Task: estimate the PBEsol ΔSCF on r²SCAN+rVV10 geometries result for a C atom (in C8H8O2Ru; bonded to H, 2 C and Ru; one of 4 alike) of the adsorbed product of the step Ru(chd)(CO)3 → Ru(chd)(CO)2* + CO (chd = 1,3-cyclohexadiene) on α-cristobalite SiO2(101) with 4.9 Q³ silanols/nm² (coverage 0.61 per nm²) (remark: not checked against measurements; the product may have lower forms).
Answer: core-level C 1s binding-energy shift (relative to C bonded to H, 2 C and Ru in gaseous Ru(chd)(CO)3, C-C 1.43 to 1.51 Å, C-Ru 2.22 Å) -0.34 eV